rhombohedral Na3Rh3GeO8 in R-3m
functional: r²SCAN
me* in the ab plane: 0.72 mₑ
electron effective mass along c: 1.9 mₑ

rhombohedral YCu3Se3 in R-3
functional: r²SCAN
me* in the ab plane: 0.84 mₑ
electron effective mass along c: 0.92 mₑ

ZnTi2(PO4)3 in R-3c
functional: r²SCAN+U
electron effective mass along c: 8.1 mₑ

Ca3MgO4 in Pmmm
functional: r²SCAN
electron effective mass along b: 0.48 mₑ
effective electron mass in the a direction: 0.73 mₑ
electron effective mass along c: 0.96 mₑ

CsLiMnSe2 in I-4m2
functional: r²SCAN+rVV10
me* in the ab plane: 1.1 mₑ
electron effective mass along c: 11 mₑ

orthorhombic CmSb3O9 in Cmcm
functional: r²SCAN
effective electron mass in the a direction: 0.34 mₑ
electron effective mass along c: 0.35 mₑ
electron effective mass along b: 0.35 mₑ

Na2Ni(C5O5)2·6H2O in P-1
functional: r²SCAN+U+rVV10
electron effective mass at 13° from [01−1]: 20 mₑ
electron effective mass at 6° from [011]: 32 mₑ

monoclinic Ca2NbN3 in C2/c
functional: r²SCAN
electron effective mass in a direction tilted 3 degrees from the c axis: 0.20 mₑ
mn* at 3° to the bc-plane normal: 1.4 mₑ
electron effective mass along b: 2.3 mₑ